Computed values

Q: What does r²SCAN ΔSCF give for an O atom (neighbours Zn at 1.93 Å (which has 4 O), Zn at 1.96 Å (4 O), In at 2.12 Å (5 O); 2.46 Å from the defect) at interstitial H (charge -1; as H on metal; nearest metals Zn at 1.6 Å, Zn at 1.7 Å, Zn at 2.7 Å, Zn at 2.8 Å and In at 2.8 Å) in amorphous ternary oxide containing indium and zinc in a mole ratio of 1 to 5 (remark: not checked against measurements; a learned potential made the glass; usually not the lowest form at this charge; without the cell's charged background, about 0.2 eV higher per unit of positive charge)?
A: The O 1s XPS binding energy shift vs. the mean over O atoms in the defect-free film is -0.41 eV.

Q: What does r²SCAN ΔSCF give for a substitutional P impurity at the Ga site (P$_\text{Ga}$) in beta-Ga$_{2}$O$_{3}$ (charge +2, on the Ga site with 4 O at 1.84 to 1.87 Å, atom: O with 1 P at 1.57 Å and 2 Ga at 1.95 to 2.22 Å, 1.6 Å from the defect) (remark: such values missed their lab check)?
A: The ΔE$_{B}$(O 1s) relative to the same site in the perfect lattice is 2.26 eV, the O 1s core-level shift with respect to the site-averaged pristine bulk value is 2.38 eV, the initial-state term of ΔE$_{B}$(O 1s) (defective minus perfect crystal, same site) is 1.91 eV and the screening contribution to the O 1s binding-energy shift with respect to the corresponding site in the pristine crystal is 0.35 eV.